Simulation summary

formula; space group; theory; density ρ [g/cm3]; mean nearest-neighbour distance [angstrom]; lattice parameter a [angstrom]; lattice parameter b [angstrom]; unit-cell edge length c [angstrom]; mean bond length between the Sb site and its 4 nearest neighbours [angstrom]
orthorhombic Ga3NSb2; Pmm2, No. 25; r2SCAN; 5.913; 2.261; 3.952; 12.05; 5.503; 2.630